First-principles data

With PBEsol, we obtain for diffusion of the pair of substitutional Sb and a vacancy on Si sites along the coherent interface of C54 TiSi2(001) with O-terminated α-quartz SiO2(0001) (1:1 commensurate surface cells, twist angle 0.1°, in-plane strains of -2.9% and -3.4% in SiO2, axes chosen so that a < b < c) (remark: the same calculation in r2SCAN missed its lab check; an idealized interface) a migration energy barrier in the [110] direction of 2.47 eV, a migration barrier in the plane, perpendicular to [110] of 2.47 eV, an excess migration barrier over bulk for the easiest direction of 1.46 eV and a migration barrier in the easiest direction minus the bulk's, plus the segregation energy of -1.55 eV.
Calculations on diffusion of the Al self-interstitial along the (10-14) twin boundary in corundum Al2O3 (net charge +3 e) with r²SCAN (remark: this method missed its lab check; no finite-size charge correction; the two grains differ in potential) yield a migration energy barrier in the [-12-10] direction of 2.35 eV, a migration energy barrier in the [-2021] direction of 2.02 eV and an excess migration barrier over bulk for the easiest direction of 0.61 eV.
Calculations on the Mo-site vacancy on the Si-terminated (112) surface of C11b MoSi2 (topmost atoms moved to the most favorable positions found, as-cut periodicity retained) with RPBE (remark: the same calculation in r2SCAN missed its lab check on pure metals' adatoms; its lowest form is Si vacancy plus Mo vacancy plus Si adatom; a lower path may exist; a lower form of the defect may exist; may depend on the cell's size; this form of the face wouldn't be stable in equilibrium) yield an Em⊥, migration barrier perpendicular to the [11-1] direction of 3.91 eV and a TS energy across [11-1] relative to the unreconstructed defect of 3.48 eV.
Calculations on Zn migration by the vacancy mechanism in RhAl (space group Pm-3m) (on Al's site, paired with a vacancy of Al) with RPBE on r2SCAN geometries (remark: not checked against measurements; activation energies built on it missed their lab check) yield a migration barrier in all three dimensions of 1.91 eV and a peak energy of the highest impurity–vacancy exchange step, measured from the most strongly bound impurity–vacancy pair of 1.71 eV.
With RPBE on r2SCAN geometries, we obtain for gallium diffusion by exchange with a vacancy in tetragonal N3Nb4 (space group I4/mmm) (substitutional on the Nb site, paired with V_Nb) (remark: not checked against measurements; activation energies built on it missed their lab check) an in-plane migration barrier, (001) plane of 3.37 eV, an upper-bound activation energy for migration in three dimensions of 3.69 eV and a peak energy of the highest impurity–vacancy exchange step, measured from the most strongly bound impurity–vacancy pair of 1.44 eV.
With HSE06, we obtain for calcium interstitial migration in InP (path: the lowest for long-range travel, charge +2) a diffusion energy barrier of 1.39 eV.
Calculations on iridium interstitial migration in cubic NZr (space group Fm-3m) with optB86b-vdW on r2SCAN geometries (remark: not checked against measurements) yield a migration barrier in all three dimensions of 1.03 eV, a highest saddle-point energy along the Ir diffusion path relative to bulk Ir of 9.68 eV, a relative energy of the true interstitial configuration, referenced to the most stable configuration with the atom on a host site of 0.76 eV and a migration barrier for purely interstitial diffusion, without occupying a host lattice site of 0.27 eV.
Calculations on lithium diffusion by exchange with a vacancy in cubic AlSc (space group Pm-3m) (substitutional on the Sc site, paired with V_Sc) with r²SCAN (remark: not checked against measurements; the whole cell distorts, so it may depend on the cell's size; an upper bound; activation energies built on it missed their lab check) yield a migration barrier in all three dimensions of 1.76 eV and a peak energy of the highest impurity–vacancy exchange step, measured from the most strongly bound impurity–vacancy pair of 1.20 eV.